DFT results

compound	symmetry	system	method	remark	result
MgPb3S2SeTe	I4mm	uniaxial strain ε = +1.6% along [110]	DFT (r2SCAN)	-	median of the optical transition energies 3.266 eV; strain energy 1.289 meV atom⁻¹; stress along the uniaxial loading direction (positive for tension) 0.931 GPa
Ba2UMgS6	Fm-3m	-	DFT (PBEsol)	-	elastic tensor component C44 22.17 GPa; Poisson's ratio (Hill) 0.298; polycrystalline longitudinal sound velocity 4.497 km s⁻¹; transverse elastic wave velocity in the polycrystal 2.413 km s⁻¹; Debye temperature (elastic) 275.3 K
K2ZrPoO6	Fm-3m	-	DFT (r2SCAN)	-	G_Hill 99.59 GPa; Young's modulus (Voigt–Reuss–Hill average) 244.2 GPa; elastic tensor component C11 335.7 GPa; elastic tensor component C12 54.86 GPa; elastic tensor component C44 78.91 GPa
Ac2SiI2	P-3m1	-	DFT (LDA)	doubtful: the gap is so narrow that the bands may be inverted	harmonic average of the effective mass of holes over crystal directions 0.357 mₑ
Mg2BiSbN4	Pmn21	-	GW (G0W0@PBEsol)	-	calculated E_gap 1.65 eV
Zr6GaP2	P-62m	-	PET-OMat-S (machine-learned potential)	-	volume per atom 19.4 Å3/atom
Ti3V3Ir2	R32	-	HISS	-	density of states within about 0.2 eV of the Fermi energy 0.549 states/eV per atom
BeZn3Se4	P-43m	+3% uniaxial strain along [001]	DFT (PBEsol)	-	harmonic average of the effective mass of holes over crystal directions 0.304 mₑ; strain energy 3.596 meV atom⁻¹; stress along the uniaxial loading direction (positive for tension) 1.885 GPa